DFT results

Q: What does r2SCAN give for a (110)-oriented surface of cubic intermetallic TaCo2Ga (Fm-3m, cubic) (thickness t = 4.2 Å) (remark: doubtful: it includes the strain energy of another functional's geometry)?
A: The surface energy is 2.46 J/m2.

Q: What does r²SCAN+rVV10 give for the (100) surface of CaMg2Cu4 (I4/mmm) (13.1 Å film) (remark: doubtful: it includes the strain energy of another functional's geometry)?
A: The surface energy is 1.40 J/m2.

Task: estimate the HSE06 result for the (10-10) surface of HfRh3Ge2 (P63/mmc) (11.0 Å film) (remark: doubtful: it includes the strain energy of another functional's geometry).
Answer: surface energy 2.05 J/m2

Task: estimate the MEAM (force field) result for the (100) surface of WNi3 (I4/mmm) (7.1 Å film).
Answer: surface energy 2.10 J/m2

Task: estimate the HISS result for the (010) surface of NbMo4 (Fmmm) (9.0 Å film) (remark: doubtful: it includes the strain energy of another functional's geometry).
Answer: surface energy 3.30 J/m2

Task: estimate the MEAM (force field) result for a (11-20)-oriented surface of rhombohedral intermetallic FeCo3Ni4 (R3m, rhombohedral) (thickness t = 6.1 Å).
Answer: surface energy 2.07 J/m2

Q: What does HSE06 give for a (100)-oriented surface of orthorhombic intermetallic Ba2Au2Sn (Immm, orthorhombic) (thickness t = 4.8 Å) (remark: doubtful: it includes the strain energy of another functional's geometry)?
A: The surface energy is 0.50 J/m2.

Q: What does rMS-RPBEl give for a (110)-oriented surface of cubic intermetallic VCr2Mn (F-43m, cubic) (thickness t = 4.0 Å) (remark: doubtful: it includes the strain energy of another functional's geometry)?
A: The surface energy is 2.44 J/m2.

Q: What does optB88-vdW give for a (11-20)-oriented surface of trigonal intermetallic Pt3CuAl6 (P3m1, trigonal) (thickness t = 8.4 Å) (remark: doubtful: it includes the strain energy of another functional's geometry)?
A: The surface energy is 1.42 J/m2.

Q: What does r²SCAN+D3(BJ) give for a (11-20)-oriented surface of trigonal rubidium scandium mercury bromide (RbScHgBr6) (P312, trigonal) (thickness t = 14.1 Å)?
A: The surface energy is 0.16 J/m2.

Task: estimate the r²SCAN+rVV10+SOC result for a (010)-oriented surface of orthorhombic silver gallium oxide (AgGaO2) (Pna2_1, orthorhombic) (thickness t = 7.1 Å) (remark: doubtful: it includes the strain energy of another functional's geometry).
Answer: surface energy 1.36 J/m2

Q: What does PET-OMat-S (machine-learned potential) give for a (010)-oriented surface of monoclinic intermetallic Sr4Cu2Al3 (C2/m, monoclinic) (thickness t = 6.0 Å)?
A: The surface energy is 0.56 J/m2.